Computed values

1. Ta/Rh(111) (single adatom, 1.5% biaxial compression): r²SCAN+rVV10 (remark: this method missed its lab check on metal adatoms; the slab's magnetism may be an artefact) ΔE_ads from the free atom (negative = exothermic) -7.955 eV
2. c-silicon, interstitial Cl atom, charge 0, spin 1/2, about C2 symmetry, nucleus: Cl with 2 Si at 2.17 Å, part of the defect, 2.17 Å from the atom with the most spin: DFT-HSE06 (remark: the cell is far too small for this state; sensitive to the k-mesh) C_Q(³⁵Cl) -34.6 MHz, asymmetry parameter η 0.59, spin-up minus spin-down electron count in the atom's Voronoi cell 0.006 electrons, atomic s spin population ρ_s (PAW sphere) 0.005 electrons, atomic p spin population ρ_p (PAW sphere) -0.005 electrons
3. Si_Hf near the a-HfO2/a-In3GaZn2O8 interface, 0.2 Å into the amorphous In3GaZn2O8 from interface 1, at a site bonded to 6 O, Fermi level at the VBM of amorphous In3GaZn2O8, against Si and hcp Hf: DFT-HSE06 (remark: one site in one model; a hybrid's energy for a metal is a doubtful reference; not checked against measurements) defect formation energy in charge state +1 2.21 eV
4. elementary step CHOH* + * → HCO* + H* on Ni2Al3(10-11) with Al termination: rev-vdW-DF2 (remark: not checked against measurements) ΔE of reaction with adsorbates at infinite separation -1.54 eV
5. perovskite-phase BaTiO3 with Na occupying 2 of the Ba sites and Ta occupying 2 of the Ti sites in 8 formula units, a single stress-free quasirandom cell with Cm symmetry, pseudocubic lattice constants a ≤ b ≤ c: DFT-PBEsol (remark: the same calculation in r2SCAN+rVV10 missed its lab check; the cell is polar, so this may be a frozen ferroelectric's response) frequency of the soft mode polarized along a 85 1/cm, soft phonon frequency for polarization along b 85 1/cm, soft phonon frequency for polarization along c 87 1/cm, soft-mode dielectric strength normalised to the sum over all polar phonons (E ∥ a) 0.13, soft-mode fraction of the ionic dielectric constant along b 0.13, fraction of the c-axis ionic permittivity due to the soft mode 0.20
6. decomposition of SiH3N(CH3)2* to N(CH3)2* + SiH3* on PF3-covered Ni/Si-terminated NiSi(111) at 2.6 PF3/nm², surface cell area 1.16 nm²: RPBE//rev-vdW-DF2 (remark: the layer rearranges into a higher form than its reference, and a lower one may exist; an adsorbed state may be short-lived; the saddle has no imaginary mode on a rigid slab; the reactant is unbound in this method, so this means little) reaction barrier measured from the adsorbed reactant 0.09 eV
7. breaking of the Si-N bond of the SiN_x model cluster Si(OH)3-NHSiH3 by the H3PO4/H3O⁺ pair in water, 3 extra explicit H2O, [preassociated etchant] = 1 M, associative mechanism: LC-ωPBE-D3(BJ)/SMD//B3LYP-D4 (remark: this method missed its lab check) complexation free energy at 25 °C (reactant complex minus separated reactants) 14.7 kJ/mol, G_rel of the 1st TS (forming Si–O bond, 25 °C, zero at separated reactants) 40.2 kJ/mol, G(adduct intermediate) − G(separated reactants) at 25 °C 1.1 kJ/mol, Gibbs free energy change ΔG on going from the separated reactants to the second TS (Si–N scission) at 25 °C 20.0 kJ/mol, relative Gibbs energy of the post-reaction complex (25 °C, separated reactants as zero) -44.9 kJ/mol
8. zinc-blende CdTe in F-43m, Ta on Cd's site, net spin 1 μB at charge +2 and 2 μB at charge +1: HSE06 + one-dimensional multiphonon theory (remark: other routes probably dominate; such values missed their lab check badly, and real capture can be far faster) direct nonradiative multiphonon electron capture cross section at room temperature, initial charge state +2 9.3e-23 cm², direct nonradiative multiphonon electron capture cross section at T = 450 K, initial charge state +2 1.5e-20 cm², direct multiphonon electron capture coefficient at room temperature for the defect in charge state +2 3.5e-15 cm³/s, local Arrhenius activation energy of the electron-capture cross-section σ_n at about 300 K, trap charge +2 before capture 0.36 eV, direct multiphonon-emission cross section for valence-band hole capture at room temperature, q = +1 1.4e-22 cm², direct multiphonon-emission cross section for valence-band hole capture at 150 K, q = +1 1.3e-23 cm²
9. baddeleyite-type hafnium oxide, interstitial H atom paired with Y incorporated on the Hf sublattice, μ_tot(q = -1) = 1 μB, μ_tot(q = -2) = 0 μB, q = -1 in a metastable atomic configuration: DFT-HSE06 (remark: one charge is never the lowest (negative U); the pair isn't bound at some charges; the host also self-traps holes; from an extrapolated curve; such barriers missed their lab check, and real ones can be far lower) hole capture barrier E_b (classical, CCD, initial charge state q = -2) 0.40 eV
10. single Br atom inserted into amorphous TaN, in one cell, at the highest saddle of the easiest endless path, with nearby atoms Ta 2.48, N 2.55, Ta 2.56, Ta 2.68, Ta 2.77, Ta 2.79, Ta 2.79, Ta 3.07 Å away: DFT-r2SCAN (remark: a learned potential made the glass; no mode is imaginary here, as the unstable one also moves the host) Br vib. freq. (lowest of 3, fixed host) 120 1/cm, vibrational wavenumber of Br in the frozen host (intermediate of three modes) 188 1/cm, highest of the three Br vibrational frequencies with host atoms fixed 272 1/cm
11. the transition state of the gas-phase ligand exchange MoO2(acac)2 + SiH(CH3)3 → MoH(O)2(acac) + Si(CH3)3(OC(CH3)(CHC(CH3)(O))), singlet path; acac: acetylacetonate: ωB97X-D3(BJ) absolute value of the imaginary frequency 123 1/cm, r(Mo–Si) for the extra bond linking the two reactants 3.32 Å, Mayer bond order of the extra molybdenum–silicon bond connecting the two reactant fragments 0.21, Hirshfeld charge of the first reactant fragment 0.01 e
12. amorphous Ga-Zn oxide (Ga:Zn = 1:5), Zn atom (neighbours O at 1.87, 2.00 and 2.31 Å; H at 1.54 Å; nearest metal Ga at 2.82 Å; 1.54 Å from the defect) at interstitial H (charge -1; as H on metal; nearest metals Zn at 1.5 Å, Zn at 2.0 Å, Zn at 2.7 Å, Zn at 2.8 Å and Zn at 3.0 Å): DFT-r2SCAN (remark: such values missed their lab check; a learned potential made the glass; usually not the lowest form at this charge; the sign means little, as η is near 1) C_Q(⁶⁷Zn) 40.7 MHz, electric field gradient asymmetry parameter 0.96
13. interstitial H near the interface of pseudomorphic In0.5Ga0.5P on GaAs(001), 0.4 Å into the GaAs from interface 1, bonded to 1 P at charge +1, bonded to 1 Ga at charge -1, Fermi level at the VBM of GaAs, against H2 molecules: DFT-r2SCAN (remark: one site in one model; its depth differs with its charge; not checked against measurements) defect formation energy in charge state -1 2.04 eV
14. aqueous oxidation of the Ge-Ge bond of Ge(OH)2-Ge on an edge of a ten-atom cage cut from germanium and capped with H, as on a (100) face (a cluster model of germanium) by peracetic acid, with 3 extra water molecules treated explicitly, 1 mol L⁻¹ etchant, oxidation via a multistep mechanism: ωB97M-V/SMD//B3LYP-D4 (remark: this method missed its lab check) reactant complex (RC) electronic energy relative to infinitely separated reactants -47.8 kJ/mol, ΔE_el(separated reactants → TS1, Ge–O formation + 2 H transfers) 6.4 kJ/mol, electronic energy change from the separated reactants to the first intermediate (adduct) -6.8 kJ/mol, ΔE(TS2, H transfer) relative to separated reactants -0.2 kJ/mol, electronic energy ΔE of intermediate 2 (adduct) referenced to the free reactants -43.2 kJ/mol, electronic energy of the product complex relative to the isolated reactants -432.3 kJ/mol
15. titanium adatom on rhenium (0001): transition-state theory on PBEsol with r²SCAN+rVV10's prefactor (remark: the same calculation in r2SCAN+rVV10 missed its lab check on barriers) single-path hopping rate in the most favourable direction at 25 °C 8.2e+08 s⁻¹, single-path hopping rate in the most favourable direction at 100 °C 4e+09 s⁻¹, single-path hopping rate in the most favourable direction at 250 °C 2.5e+10 s⁻¹, single-path hopping rate in the most favourable direction at 400 °C 6.7e+10 s⁻¹
16. Pca2₁ Hf0.5Zr0.5O2 with 6.25% Sn on the cation sites, Hf15Zr15Sn2O64 SQS supercell, one configuration, matched to the polar phase's (111) plane at +2% biaxial strain, own lowest-energy orientation: DFT-PBEsol (remark: not checked against measurements) shortest axis of the pseudocubic unit cell 5.070 Å, middle pseudocubic lattice parameter 5.088 Å, longest pseudocubic lattice parameter 5.307 Å
17. bixbyite indium oxide, interstitial O paired with Ti incorporated on the In sublattice, charge +2, C1 symmetry, atom: the defect's O, with 1 O, 1 Ti and 1 In as neighbours: DFT-r2SCAN (remark: further local modes may be missing) on-site IFC along the stiffest principal axis (rest of the lattice fixed) 35.6 eV/Å², second-largest eigenvalue of the single-atom Hessian (all other atoms frozen) 9.65 eV/Å², smallest eigenvalue of the on-site force-constant matrix with all other atoms held fixed 3.45 eV/Å²
18. GaN(10-10) with one NH2 on each top Ga and one H on each top N, after 4.1 NH2 per nm² are replaced by F, reaction NH2(surface) + 1/2 F2(g) → F(surface) + 1/2 N2(g) + H2(g), 0.99 nm² surface cell: RPBE//r²SCAN+rVV10 (remark: not checked against measurements) cumulative average reaction energy up to this coverage, starting from zero -2.87 eV
19. gaseous c-C4F8, name: octafluorocyclobutane: G0W0@ωB97X-D3(BJ)//ωB97X-D3(BJ) (remark: not checked against measurements) binding energy of occupied level 8 counted down from the HOMO, degenerate levels counted once 20.3 eV, binding energy of occupied level 9 counted down from the HOMO, degenerate levels counted once 21.2 eV, binding energy of occupied level 10 counted down from the HOMO, degenerate levels counted once 21.3 eV, binding energy of occupied level 11 counted down from the HOMO, degenerate levels counted once 21.8 eV, binding energy of occupied level 12 counted down from the HOMO, degenerate levels counted once 22.4 eV, binding energy of occupied level 13 counted down from the HOMO, degenerate levels counted once 24.3 eV
20. amorphous InGaZnO_x (In/Ga/Zn molar ratio 5/1/3), Zn atom (bonded to 4 O; 3.68 Å from the defect) at an O vacancy holding one H (charge -1; as H on metal; the missing O was bonded to 2 In, 1 Ga and 1 Zn; nearest metals Ga at 1.8 Å, In at 2.1 Å, In at 2.2 Å, Zn at 2.2 Å and In at 3.5 Å): HSE06 on r²SCAN geometries (remark: such values missed their lab check; a learned potential made the glass; it may ionize in a larger cell; metals trap two of the electrons, and in HSE06 such forms are almost never as stable as charge +1) C_Q(⁶⁷Zn) 17.0 MHz
21. HfZrO4 (HZO) in Pc, Co incorporated on the Hf sublattice, polar orthorhombic phase, Hf and Zr in alternate (001) planes, charge -2, spin 3/2, about C1 symmetry, nucleus: Co with 6 O at 2.08 to 2.28 Å, part of the defect and with the most spin: r²SCAN on HSE06 geometries (remark: transition-metal guests' couplings missed their lab check; the orbital term is left out, and may be large; in a test radical the isotropic part was over 25% off the all-electron value) isotropic HFC a_iso for cobalt-59 -146 MHz, ⁵⁹Co dipolar hyperfine term A_dip (A_∥ = A_iso + 2A_dip) -8.74 MHz
22. short-circuited IrO2(100)/Pca2_1-Hf0.5Zr0.5O2(001)/IrO2(100) heterostructure with each electrode terminated by its O plane, 8 cation planes thick, ordered alloy, rutile IrO2 strained to fit the film, abrupt single-domain model, polarization counted from cubic fluorite, with 1/2 O added for each outermost cation at its top interface, polarized toward the top interface, reached by spontaneous reversal from the opposite polarity, planes counted from the interface that the polarization points away from: r²SCAN+rVV10 (remark: not checked against measurements) out-of-plane polar cation–anion displacement in cation layer 2 0.16 Å, out-of-plane polar cation–anion displacement in cation layer 3 0.23 Å, out-of-plane polar cation–anion displacement in cation layer 4 0.23 Å, out-of-plane polar cation–anion displacement in cation layer 5 0.24 Å, out-of-plane polar cation–anion displacement in cation layer 6 0.24 Å, out-of-plane polar cation–anion displacement in cation layer 7 0.23 Å
23. Ga occupying Al lattice sites at the Σ7 (321)[-111] symmetric tilt grain boundary in fcc Al, GB coverage: 1 Ga/(0.30 nm²), loading: tension along the GB normal, T: 0 K, lateral lattice: fixed, bicrystal: 52 sites, min. width: 4.9 Å, GB spacing: 14 Å: DFT-r2SCAN (remark: not checked against measurements; the boundary with Ga rearranged before its highest stress; too small to tell from the scatter between runs) change in ideal tensile strength relative to the clean grain boundary -3.6 %
24. bare m-ZrO2(-111) with adsorbed CH3, associative (non-dissociative) adsorption at 0.75 nm⁻²: r²SCAN+rVV10 E_def(surface) 0.03 eV, adsorbate deformation energy 0.01 eV, ΔE_int of the deformed adsorbate and slab -0.52 eV, ΔE_c,nl on adsorption (nonlocal dispersion term) -0.14 eV, ΔZPE_ads 0.08 eV, maximum harmonic frequency of the adsorbate 3261 1/cm
25. a-InGaO (In:Ga = 2:1), O atom (neighbours In at 2.08 Å (which has 5 O), In at 2.18 Å (6 O), In at 2.18 Å (6 O), In at 2.25 Å (6 O)), quenched structure 4, no defects, broadening of 1 eV, energy axis shifted so the ZnO peak matches experiment: r²SCAN with half a core hole (remark: not checked against measurements; a learned potential made the glass) O K-edge σ_abs at peak 1 of 2 1.10 Mb, cross section at the 2nd of 2 maxima in the O K-edge NEXAFS 1.25 Mb
26. surface reaction CH2CO_ads → CH2_ads + CO_ads at the Al/Ru-terminated (110) surface of RuAl: RPBE//rev-vdW-DF2 (remark: not checked against measurements) ΔE of reaction with adsorbates at infinite separation -0.87 eV
27. intermediate of the gas-phase silylation Ir(hfac)(CO)2 + SiH4 → Ir(SiH3)(CO)2 + Hhfac, singlet, whose only reacting bonds are the old Ir-O and the new Ir-Si; Hhfac: hexafluoroacetylacetone (enol), hfac: hexafluoroacetylacetonate: PW6B95-D3(BJ)//ωB97X-D3(BJ) (remark: not checked against measurements) H − H(separated reactants) at 298 K -25.1 kJ/mol
28. gaseous FeH2(CO)2, name: dicarbonyldihydridoiron: binary-encounter-Bethe (BEB) theory on G0W0 levels//ωB97X-D3(BJ) (remark: not checked against measurements) total cross section for ionization by electron impact at 10 eV 0.0828 Å², total cross section for ionization by electron impact at 12 eV 0.643 Å², total cross section for ionization by electron impact at 15 eV 1.61 Å², total cross section for ionization by electron impact at 20 eV 3.53 Å², total cross section for ionization by electron impact at 30 eV 6.77 Å², total cross section for ionization by electron impact at 50 eV 9.67 Å²
29. Cu in Fm-3m, cleavage through a sheet of Mo on Cu sites in the (100) plane, 3.92 Mo per nm² or 1 per 4 primitive cells of the plane, neutral cell, cut between atomic planes 1.79 Å apart: DFT-r2SCAN max. atomic magnetic moment (rigid cleavage, fully separated) 1.96 μB
30. wurtzite aluminum nitride, Si incorporated on the Al sublattice paired with Be incorporated on the Al sublattice, charge +1, spin 1/2, about Cs symmetry, nucleus: Be with 3 N at 1.70 to 1.78 Å, part of the defect, 2.59 Å from the atom with the most spin: DFT-HSE06 ⁹Be hyperfine tensor principal value of least absolute size 0.35 MHz, ⁹Be hyperfine eigenvalue with the intermediate magnitude 2.18 MHz, largest in absolute value of the three ⁹Be principal hyperfine couplings 2.29 MHz
31. uncovered (0001) face of cobalt, surface Co atom (bonded to 9 Co, and to C and Ga of the adsorbate; 0.2 Å above the adsorbate-free surface's top heavy atom) beside intact adsorbed GaMe3, adsorption density 1.19 nm⁻²: r²SCAN on r²SCAN+rVV10 geometries (remark: at best metastable, as a reacted form is lower) ground-state q_Bader(Co) 0.08 e, final-state partial charge on Co from Bader analysis, including the charge of the core hole -0.01 e, ground-state spin moment localized on Co 1.77 μB, spin magnetic moment localised on the cobalt site with the core-level vacancy present 0.48 μB
32. fourth intermediate in the aqueous cleavage of the Si-O bond of SiF3-OSn(OH)3 (a cluster model of a silicate of Sn) by OH⁻, 3 further explicit waters, etchant at 1 mol/L, associative path; at this point: adduct: B3LYP-D4/C-PCM distance between the central Si and the leaving O 1.869 Å